DFT results

When VSe2 (P-3m1, no. 164) is calculated with PBE+D3(BJ) (remark: not the ground state), the electronic DOS in a window of about ±0.2 eV centered on the Fermi energy is 0.649 states/eV per atom, the avg. Fermi velocity vF is 3.343 10⁵ m/s, the spin polarisation in the vicinity of the Fermi level is 0.26 %, the largest local magnetic moment (spin contribution) is 0.481 Bohr magnetons, the in-plane Drude plasma frequency is 3.943 eV and the orientationally averaged ρλ figure of merit is 15.93 10⁻¹⁶ Ω m².

We ran DFT-PBE on Co3FeTiZr (P-3m1, no. 164) and found that its largest local magnetic moment (spin contribution) is 1.920 Bohr magnetons.

When ordered Ta0.5Nb0.5C (P4/mmm, no. 123) (at 10 GPa) is calculated with DFT-PBE, the electronic DOS in a window of about ±0.2 eV centered on the Fermi energy is 0.325 states/eV per atom and the avg. Fermi velocity vF is 8.818 10⁵ m/s.

When SiGe (P63/mmc) is calculated with MS2 (remark: doubtful: it includes the strain energy of another functional's geometry), the E − E(Cm) is 433.4 meV atom⁻¹.

When ordered Ga0.5Al0.5N (P4/mmm, no. 123) is calculated with DFT-PBEsol, the computed band gap is 1.05 eV.

When open-framework Si (Si24) (Cmcm) (+3% biaxial strain in the (100) plane, other dimensions held) is calculated with DFT-PBE, the harmonic average of the effective mass of holes over crystal directions is 0.297 mₑ, the strain energy per atom is 23.45 meV atom⁻¹ and the average of the two in-plane principal stresses (tension taken as positive) is 5.333 GPa. In experiments on unstrained Si (phase not stated), the hole mass is 0.16 m_e (lowest hole mass).

We ran WC on Mg3Hg3S4Se2 (Cm) (remark: doubtful: the gap is so narrow that the bands may be crossed or inverted) and found that its computed lowest direct bandgap is 0.211 eV.

We ran DFT-PBE on Co4GeBi (P-6m2, no. 187) and found that its unit cell dimension a is 4.215 angstrom, its c lattice constant is 5.246 angstrom, its theoretical density is 10.64 g/cm3 and its average nearest-neighbor distance ⟨dNN⟩ is 2.427 angstrom.